RbMg4As3 [P4/mmm]
functional: DFT (r2SCAN)
formation energy from the elements: -0.81 eV per atom

Ta3Cr2 [I4/mmm]
functional: DFT (r2SCAN)
remark: without LO-TO splitting
ω_max(Γ): 274 cm⁻¹

Cr2AlB [P63/mmc, No. 194], uniaxial [11-20] strain of +0.8%
functional: DFT (PBEsol)
volume per atom: 11.2 Å^3/atom

PtSnTe3S [P3m1, No. 156]
functional: r²SCAN+D3(BJ)
formation energy from the elements: -0.35 eV per atom

Sc2CF2 [R-3m, No. 166], biaxially strained by +1.5% in the (0001) plane
functional: HISS
calculated band gap: 2.37 eV

Na2ClI [I-42d]
functional: DFT (PBEsol)
remark: doubtful
harmonic mean of the directional hole effective masses: 6.352 mₑ

Ta2W2Ru [C2/m, No. 12]
functional: hybrid DFT (HSE06)
volume per atom: 16.1 Å^3/atom

ScSe [P63/mmc, No. 194]
functional: vdW-DF-cx
formation energy from the elements: -1.72 eV per atom

Rh3Pd2PtO6 [C2/m, No. 12]
functional: HSE12s
volume per atom: 11.7 Å^3/atom

ZrSHCl [R3m, No. 160]
functional: r²SCAN+rVV10
remark: doubtful: it includes the strain energy of another functional's geometry
formation energy from the elements: -1.60 eV per atom

Al3PSb2 [P3m1]
functional: r²SCAN+D3(BJ)-ATM
calculated band gap: 0.78 eV

ordered Ba0.5Sr0.5Al2O4 [P1, No. 1]
functional: DFT (PBEsol)
Hill shear modulus: 41.29 GPa
VRH Young's modulus: 105.7 GPa
highest zone-center phonon frequency of the computed cell: 901.1 cm⁻¹
Poisson's ratio (Hill): 0.280
isotropic aggregate V_P: 5.935 km/s
polycrystalline shear wave velocity: 3.281 km/s